compound; symmetry; system; method; result
Zr-Co-Ag compound Zr2CoAg; Amm2, No. 38; -1% (010) biaxial strain; DFT-PBE; "distance from Ag to its farthest first-shell neighbor 3.374 Å; strain perpendicular to the (010) plane 1.458 %"
AgCuHgI4 (silver copper mercury iodide); P222, No. 16; -2% (001) biaxial strain; DFT-PBE; "distance from Ag to its farthest first-shell neighbor 2.856 Å; strain perpendicular to the (001) plane 2.421 %"